Neutral O_i in trigonal Zr5TiN6 [P-3m1] (36 atoms/cell) was studied in r²SCAN-L, where its mean density of states in a window of roughly ±0.4 eV centred on EF equals 0.326 states/eV per atom.
tetragonal LaIrAl6 [P4/mmm] was studied in DFT (LDA), where its mean density of states in a window of roughly ±0.4 eV centred on EF equals 0.337 states/eV per atom.
Neutral W_Ta in monoclinic Ta2WMo2Si3 [C2/c] (32 atoms/cell) was studied in DFT (PBEsol), where its mean density of states in a window of roughly ±0.4 eV centred on EF equals 0.501 states/eV per atom.
Cd substituting for Si in fluorite-type CoSi2 [Fm-3m] (12.5% Cd) was studied in hybrid DFT (HSE06), where its mean density of states in a window of roughly ±0.4 eV centred on EF equals 0.302 states/eV per atom.